Simulation summary

| formula | symmetry | system | method | remark | net spin moment of the cell [μB] | largest spin moment on one atom [μB] |
|---|---|---|---|---|---|---|
| TiZrGe4O12 | C2 | neutral Li_i, 36-atom host supercell | r2SCAN+D3(BJ) | - | 1 | 0.657 |
| monoclinic WNiO4 | - | Sc_W, 1 of 4 replaced | B3LYP | not the ground state | 5 | 1.672 |
| GeSe2 | Fdd2 | Sc_Ge (site 1 of 2), 1 of 12 replaced | r2SCAN+rVV10 | doubtful | 0.330 | 0.052 |
| B2 CoSc | - | Ti_Sc, 1 of 16 replaced | PBEsol | doubtful: the moment doesn't fit the electron count, so bands are partly filled on this k-mesh | 3.217 | 0.344 |